reaction VO2(OH)(g) → VO2(g) + OH(g) by PBE0-D3(BJ)//ωB97X-D3(BJ) (remark: not checked against measurements) => bond strength (BDE, 0 K) 4.44 eV
F atom loss from gaseous AsFBr2 to form AsBr2 by r²SCAN-D4//ωB97X-D3(BJ) (remark: not checked against measurements) => bond strength (BDE, 0 K) 4.41 eV
gas-phase dissociation GaMeCl → GaMe + Cl by CCSD(T)//ωB97X-D3(BJ) (remark: not checked against measurements) => bond strength (BDE, 0 K) 2.85 eV
reaction AlCl2(NC4H8)(g) → AlCl2(g) + NC4H8(g), ligand: pyrrolidino by CCSD(T)//ωB97X-D3(BJ) (remark: not checked against measurements) => bond strength (BDE, 0 K) 4.05 eV
dissociation of gaseous B(CO) into B and CO by ωB97M-V//ωB97X-D3(BJ) (remark: not checked against measurements) => bond strength (BDE, 0 K) 0.94 eV
gas-phase dissociation MoEtCl3 → MoCl3 + C2H5 by PBE0-D3(BJ)//ωB97X-D3(BJ) (remark: not checked against measurements) => bond strength (BDE, 0 K) 2.17 eV
the gas-phase dissociation NiCp2 → NiCp + Cp by PBE0-D3(BJ)//ωB97X-D3(BJ) (remark: not checked against measurements) => bond strength (BDE, 0 K) 3.48 eV
dissociation of gaseous Ir(N2) into Ir and N2 by ωB97M-V//ωB97X-D3(BJ) (remark: not checked against measurements) => bond strength (BDE, 0 K) 0.81 eV
gas-phase dissociation GeMe(OH) → GeMe + OH by r²SCAN-D4//ωB97X-D3(BJ) (remark: not checked against measurements) => bond strength (BDE, 0 K) 4.33 eV
the gas-phase dissociation S(OH)(OiPr) → S(OiPr) + OH by B2GP-PLYP-D3(BJ)//ωB97X-D3(BJ) (remark: not checked against measurements) => bond strength (BDE, 0 K) 2.98 eV
gas-phase dissociation AlMe(NH3) → AlMe + NH3 by B2GP-PLYP-D3(BJ)//ωB97X-D3(BJ) (remark: not checked against measurements) => bond strength (BDE, 0 K) 0.40 eV
the gas-phase dissociation SiMe2(OiPr) → SiMe(OiPr) + CH3 by ωB97M-V//ωB97X-D3(BJ) (remark: not checked against measurements) => bond strength (BDE, 0 K) 2.07 eV
gas-phase dissociation Mg(NH2)(OtBu) → Mg(NH2) + OtBu by ωB97M-V//ωB97X-D3(BJ) (remark: not checked against measurements) => bond strength (BDE, 0 K) 4.24 eV
gas-phase dissociation ZrMeCl → ZrCl + CH3 by PBE0-D3(BJ)//ωB97X-D3(BJ) (remark: not checked against measurements; a ground state's spin is unsure) => bond strength (BDE, 0 K) 3.03 eV
gas-phase dissociation GeMe(OH)2 → GeMe(OH) + OH by PBE0-D3(BJ)//ωB97X-D3(BJ) (remark: not checked against measurements) => bond strength (BDE, 0 K) 2.74 eV
the gas-phase dissociation EtCOMe → CH3CH2CO + CH3, parent molecule: 2-butanone by r²SCAN-D4//ωB97X-D3(BJ) (remark: not checked against measurements) => bond strength (BDE, 0 K) 3.30 eV
gas-phase dissociation SiMe3(NMe2) → SiMe3 + NMe2 by r²SCAN-D4//ωB97X-D3(BJ) (remark: not checked against measurements) => bond strength (BDE, 0 K) 3.70 eV
the gas-phase dissociation ICl → I + Cl by CCSD(T)//ωB97X-D3(BJ) (remark: not checked against measurements) => bond strength (BDE, 0 K) 2.03 eV
gas-phase dissociation GeMeBr → GeBr + CH3 by PBE0-D3(BJ)//ωB97X-D3(BJ) (remark: not checked against measurements) => bond strength (BDE, 0 K) 2.62 eV
the gas-phase dissociation SnH2Br2 → SnHBr2 + H by CCSD(T)//ωB97X-D3(BJ) (remark: not checked against measurements) => bond strength (BDE, 0 K) 3.01 eV
gas-phase dissociation 4-CF3C6H4NH2 → C7H5F3N (SMILES [NH]c1ccc(C(F)(F)F)cc1) + H, parent molecule: 4-(trifluoromethyl)aniline by r²SCAN-D4//ωB97X-D3(BJ) (remark: not checked against measurements) => bond strength (BDE, 0 K) 3.81 eV
the gas-phase dissociation InH2 → InH + H by ωB97M-V//ωB97X-D3(BJ) (remark: not checked against measurements) => bond strength (BDE, 0 K) 1.45 eV
Cl atom loss from gaseous SiCl(NH2)3 to form Si(NH2)3 by r²SCAN-D4//ωB97X-D3(BJ) (remark: not checked against measurements) => bond strength (BDE, 0 K) 4.98 eV
gas-phase dissociation HfCpH3 → HfH3 + Cp by r²SCAN-D4//ωB97X-D3(BJ) (remark: not checked against measurements) => bond strength (BDE, 0 K) 4.78 eV
gas-phase dissociation TaCl4(NHMe) → TaCl4 + NHMe by ωB97M-V//ωB97X-D3(BJ) (remark: not checked against measurements) => bond strength (BDE, 0 K) 3.36 eV
O atom loss from gaseous TaO2Br to form TaOBr by B2GP-PLYP-D3(BJ)//ωB97X-D3(BJ) (remark: not checked against measurements; a ground state's spin is unsure) => bond strength (BDE, 0 K) 7.11 eV
gas-phase dissociation GeMe(NH2)3 → GeMe(NH2)2 + NH2 by r²SCAN-D4//ωB97X-D3(BJ) (remark: not checked against measurements) => bond strength (BDE, 0 K) 3.46 eV
the gas-phase dissociation Mo(NtBu)2Br2 → Mo(NtBu)Br2 + NtBu by r²SCAN-D4//ωB97X-D3(BJ) (remark: not checked against measurements; the double hybrid and the other functionals disagree) => bond strength (BDE, 0 K) 4.47 eV
the gas-phase dissociation InH3(CO) → InH2(CO) + H by B2GP-PLYP-D3(BJ)//ωB97X-D3(BJ) (remark: not checked against measurements) => bond strength (BDE, 0 K) 3.00 eV
the gas-phase dissociation PtMe2(cod) → PtMe(cod) + CH3, cod: 1,5-cyclooctadiene by r²SCAN-D4//ωB97X-D3(BJ) (remark: not checked against measurements) => bond strength (BDE, 0 K) 2.87 eV
gas-phase dissociation ZrF4(thf) → ZrF3(thf) + F, thf: tetrahydrofuran by B2GP-PLYP-D3(BJ)//ωB97X-D3(BJ) (remark: not checked against measurements) => bond strength (BDE, 0 K) 6.78 eV
the gas-phase dissociation POBr3 → POBr2 + Br by ωB97M-V//ωB97X-D3(BJ) (remark: not checked against measurements) => bond strength (BDE, 0 K) 2.76 eV